r2SCAN gives Li2PbNpO6 (R3) a Np spin moment magnitude (with SOC) of 0.95 μB. r2SCAN gives Ta2Fe3Ge (P6_3/mmc) a Fe spin moment magnitude (with SOC) of 2.28 μB. r²SCAN+rVV10 gives Na2UI6 (R-3) a U spin moment magnitude (with SOC) of 1.93 μB. r²SCAN+rVV10 predicts that Ba2NiCuSb2 (P-6m2) has a Ni spin moment magnitude (with SOC) of 0.37 μB and a total spin magnetic moment with spin-orbit coupling of 0.48 μB per formula unit. r²SCAN+U predicts that RbCrSnO4 (Pm) has a Cr spin moment magnitude (with SOC) of 2.49 μB. r²SCAN+U predicts that PbFe2(SeO3)4 (P1) has a Fe spin moment magnitude (with SOC) of 4.00 μB. r²SCAN+U predicts that Pb2Mn3(HPO4)2(PO4)2 (P2_1/c) has a Mn spin moment magnitude (with SOC) of 4.24 μB. r²SCAN+rVV10 gives GdNpCl6 (C2) a Gd spin moment magnitude (with SOC) of 6.91 μB and a Np spin moment magnitude (with SOC) of 3.54 μB. r2SCAN predicts that CeIr2B2C (I4/mmm) has a Ce spin moment magnitude (with SOC) of 0.40 μB. r²SCAN+rVV10 predicts that Tl2US2F2 (C2/m) has a U spin moment magnitude (with SOC) of 1.43 μB and a total spin magnetic moment with spin-orbit coupling of 1.86 μB per formula unit. r2SCAN predicts that CrHfN (P4/nmm) has a Cr spin moment magnitude (with SOC) of 1.88 μB. r²SCAN+U+rVV10 predicts that FeTeCl7 (P1) has a Fe spin moment magnitude (with SOC) of 3.86 μB.